We ran RPBE on rescaled rev-vdW-DF2 geometries on Si/Ti-terminated C54-TiSi$_2$(131) with one Ti atom at 4.6 Å depth replaced by As (lattice constants ordered a < b < c) (remark: the same calculation in rev-vdW-DF2 missed its lab check on pure metals) and found that its substitution energy of As for Ti (As referenced to gas-phase AsH$_3$ minus 3/2 H$_2$, Ti to solid Ti) is 3.52 eV.
We ran RPBE on rescaled rev-vdW-DF2 geometries on substitutional As at the Mo site 2.4 Å below the Si-terminated (10$\bar{1}$1) surface of hexagonal MoSi$_2$ (remark: the same calculation in rev-vdW-DF2 missed its lab check on pure metals; metastable, as a structure with a displaced host atom lies over 1 eV lower) and found that its substitution energy of As for Mo (As referenced to gas-phase AsH$_3$ minus 3/2 H$_2$, Mo to solid Mo) is 3.59 eV and its energy of segregation from the corresponding site 4.6 Å deep to this site (negative if favorable) is -0.78 eV.
When one Ni atom in Mo(110) (substitutional site, top surface layer) is calculated with rev-vdW-DF2 (remark: this method missed its lab check on pure metals), the substitutional defect formation energy E$_f$ (μ_Ni from ferromagnetic bulk Ni, μ_Mo from bulk Mo) is -0.04 eV and the energy of segregation from the corresponding site 4.4 Å deep to this site (negative if favorable) is -0.88 eV.
We ran r²SCAN+rVV10 on rescaled rev-vdW-DF2 geometries on substitutional Ru at a site 5.4 Å below the Cu(100) surface (remark: the same calculation in rev-vdW-DF2 missed its lab check on pure metals) and found that its E$_{sub}$ (Ru replacing Cu, solid Ru and Cu as references) is 0.99 eV.
When In in place of one Rh atom in the top plane of the Rh(110) surface is calculated with rev-vdW-DF2 (remark: this method missed its lab check on pure metals), the substitution energy of In for Rh (In referenced to gas-phase InH$_3$ minus 3/2 H$_2$, Rh to solid Rh) is -4.06 eV and the energy of segregation from the corresponding site 5.2 Å deep to this site (negative if favorable) is -1.79 eV.
When Pt in place of one Si atom 0.3 Å below the Ni/Si-terminated NiSi(111) surface (axes b < a < c) is calculated with BEEF-vdW on rescaled rev-vdW-DF2 geometries (remark: the same calculation in rev-vdW-DF2 missed its lab check on pure metals), the E$_{sub}$ (Pt replacing Si, solid Pt and Si as references) is 0.38 eV and the energy of segregation from the corresponding site 4.9 Å deep to this site (negative if favorable) is -0.84 eV.
We ran BEEF-vdW on rescaled rev-vdW-DF2 geometries on C-doped stepped Ir(211) (one dopant atom on the Ir site 0.7 Å below the surface) (C moves off-site on relaxation) (remark: the same calculation in rev-vdW-DF2 missed its lab check on pure metals; metastable, as a structure with a displaced host atom lies over 1 eV lower) and found that its formation energy of substitutional C at the Ir site with respect to CH$_4$(g) − 2 H$_2$(g) and Ir(s) is 3.31 eV and its energy of segregation from the corresponding site 4.6 Å deep to this site (negative if favorable) is -0.94 eV.
We ran BEEF-vdW on rescaled rev-vdW-DF2 geometries on P in place of one Ru atom 0.7 Å below the Ru(10-10) surface (P relaxes off the site) (remark: the same calculation in rev-vdW-DF2 missed its lab check on pure metals) and found that its substitution energy of P for Ru (P referenced to gas-phase PH$_3$ minus 3/2 H$_2$, Ru to solid Ru) is -1.29 eV and its energy of segregation from the corresponding site 4.6 Å deep to this site (negative if favorable) is -1.70 eV.
We ran RPBE on rescaled rev-vdW-DF2 geometries on Mo substituting for one Si atom at a depth of 4.1 Å in Si-terminated NbSi$_2$(10$\bar{1}$2) (remark: the same calculation in rev-vdW-DF2 missed its lab check on pure metals) and found that its E$_{sub}$ (Mo replacing Si, solid Mo and Si as references) is 2.15 eV.
When one Pd atom filling a single Al vacancy 2.5 Å beneath the Al/Sc-terminated (111) facet of Al$_3$Sc is calculated with RPBE on rescaled rev-vdW-DF2 geometries (remark: the same calculation in rev-vdW-DF2 missed its lab check on pure metals), the E$_{sub}$ (Pd replacing Al, solid Pd and Al as references) is -0.74 eV and the energy of segregation from the corresponding site 4.9 Å deep to this site (negative if favorable) is 0.18 eV.